## orthorhombic Ta4Nb2Mo (Cmmm)
rSCAN results
remark: doubtful: it includes the strain energy of another functional's geometry
ΔH_mix relative to Ta4Nb3 (P6/mmm) and Ta4Mo3 (P6/mmm): -6.696 meV atom⁻¹